DFT results

crystal  space group  theory  Drude plasma energy ħω_p [eV]
CaNb2B6  P6/mmm  r2SCAN, from the optical spectrum  4.71
In2NbMoS4  Pmm2  r2SCAN, from the optical spectrum  4.61